Simulation summary

PBE+D3 predicts that GeSSe in P3m1 (-1.6% biaxial strain in the (0001) plane) has a strain energy per atom of 4.832 meV/atom and a direction-averaged in-plane stress σip (positive for tension) of -2.400 GPa.

DFT-PBEsol predicts that hexagonal diamond (carbon) (remark: without LO-TO splitting) has a highest-frequency Γ mode without LO–TO splitting of 1314 cm⁻¹. Experimentally, C (diamond, Fd-3m) has a highest zone-centre phonon of 1332 cm⁻¹ (single crystal, Raman).